Computed values

Ta2NbP3 (space group Amm2), (010) surface, 4.9 Å film / DFT (r2SCAN) (remark: doubtful: the cell's symmetry or starting geometry may have kept it from a lower structure) / vacuum work function: 4.3 eV